Fe2Pt3Pd3 in P4mm, #99 | DFT (r2SCAN) | density of states N(E) averaged over approximately EF ± 0.4 eV 0.766 states/eV per atom | spin polarisation in the vicinity of the Fermi level -36.28 % | largest atomic spin magnetic moment 3.528 Bohr magnetons
Mn2CoIrSi2 in Pmc21 | r2SCAN+rVV10 | density of states N(E) averaged over approximately EF ± 0.4 eV 0.387 states/eV per atom | spin polarisation in the vicinity of the Fermi level -26.09 % | largest atomic spin magnetic moment 3.422 Bohr magnetons
Si6C5Ge in P1 | DFT (PBEsol) | density of states N(E) averaged over approximately EF ± 0.4 eV 0.102 states/eV per atom
Ba2LaCu2TaO8 in P4/mmm | DFT (r2SCAN) | density of states N(E) averaged over approximately EF ± 0.4 eV 0.132 states/eV per atom
Ti3Sn in Pm-3m, #221 | DFT (PBEsol) | density of states N(E) averaged over approximately EF ± 0.4 eV 1.455 states/eV per atom
InGa3PSb3 in Pm, #6 | DFT (PBEsol) | density of states N(E) averaged over approximately EF ± 0.4 eV 0.080 states/eV per atom | ΔE_mix vs. Amm2 Ga4PSb3 and Amm2 In4PSb3 16.61 meV per atom
TiNbC2 in R-3m, #166, neutral vacancy on the Nb sublattice (V_Nb), calculated in a cell of 28 atoms | DFT (PBE) | density of states N(E) averaged over approximately EF ± 0.4 eV 0.281 states/eV per atom
NbWS2Te2 in P-6m2, #187, Re at the W position (Re_W), sublattice concentration 1/4 | r2SCAN+rVV10 (remark: doubtful: the cells may differ in a second way, such as a distortion that only some of them made, so their differences needn't come from the stated change) | density of states N(E) averaged over approximately EF ± 0.4 eV 0.548 states/eV per atom
face-centered cubic Tc | WC | density of states N(E) averaged over approximately EF ± 0.4 eV 1.078 states/eV per atom | unscreened plasma energy averaged over polarisation directions 10.34 eV | direction-averaged ρλ 3.516 10⁻¹⁶ Ω m²
FeCoPdNi in Pmmm, #47 | WC | density of states N(E) averaged over approximately EF ± 0.4 eV 0.793 states/eV per atom | spin polarisation in the vicinity of the Fermi level -54.09 % | largest atomic spin magnetic moment 2.871 Bohr magnetons
GaAlSb2 in C2/m, #12, neutral vacancy on the Al sublattice (V_Al), calculated in a cell of 32 atoms | DFT (r2SCAN) | density of states N(E) averaged over approximately EF ± 0.4 eV 0.358 states/eV per atom
ZrTi2N3 in I4/mmm, #139, Hf at the Ti position (Hf_Ti), sublattice concentration 1/10 | optB86b-vdW | density of states N(E) averaged over approximately EF ± 0.4 eV 0.412 states/eV per atom
Fe6PtPd in P4/mmm, #123, Ru at the Fe position (Ru_Fe) (next to 8 Fe and 4 Pt), 4.17% Ru substitution | DFT (PBEsol) | density of states N(E) averaged over approximately EF ± 0.4 eV 1.173 states/eV per atom | spin polarisation in the vicinity of the Fermi level -31.67 % | net spin magnetic moment per cell 61.94 Bohr magnetons | largest atomic spin magnetic moment 2.709 Bohr magnetons
NbMoS2Se2 in P3m1, #156, As at the Se position (As_Se) (next to 3 Mo), sublattice concentration 1/8 | GFN1-xTB (tight binding) | density of states N(E) averaged over approximately EF ± 0.4 eV 0.692 states/eV per atom
Pt6ZnAl in P4/mmm, #123, Ge at the Al position (Ge_Al), sublattice concentration 1/4 | SCAN | density of states N(E) averaged over approximately EF ± 0.4 eV 0.556 states/eV per atom
ZrMoN2 in P-6m2, #187, C at the N position (C_N), sublattice concentration 1/18 | DFT (PBEsol) | density of states N(E) averaged over approximately EF ± 0.4 eV 0.520 states/eV per atom